Computed values

[r2SCAN with spin–orbit coupling] MoN2 in P63/mmc, holes (remark: The undoped crystal's own electrons and holes change the coefficient by 10 μV/K or more up to 10¹⁸ per cm³ at 900 K, and the second set's often at heavier doping and lower temperature too. Those values hang on the gap, and on giving electrons and holes the same relaxation time. r2SCAN usually makes a gap too narrow. HSE06 gives these bands a gap of 1.50 eV): thermopower at 900 K for a doping level of 1e+18 cm⁻³ = 624 uV/K, thermopower at 900 K for a doping level of 1e+19 cm⁻³ = 464 uV/K, thermopower at 900 K for a doping level of 1e+20 cm⁻³ = 273 uV/K, thermopower at 900 K for a doping level of 1e+21 cm⁻³ = 115 uV/K
[r2SCAN+rVV10] Cd2Ba2As3 in C2/m, monoclinic: highest phonon frequency ω_max = 234 cm^-1, DOS-weighted average phonon frequency ωav = 111 cm^-1, ΘD from the first moment of the phonon DOS = 213 K, largest phonon DOS gap = 37 cm^-1, zero-point energy = 20.7 meV per atom, cV(298 K) = 0.234 J/(g K)
[r²SCAN] epsilon-tungsten hemicarbide: average volume per atom = 12.5 Å³ per atom
[r2SCAN+rVV10] IrMgKCl6 in P-31c, trigonal, at a temperature of 300 K: median speed of the phonons responsible for heat conduction along the hardest heat-flow direction = 0.93 km s⁻¹, median phonon lifetime (heat-carrying modes, minimum-κ direction) = 6.0 ps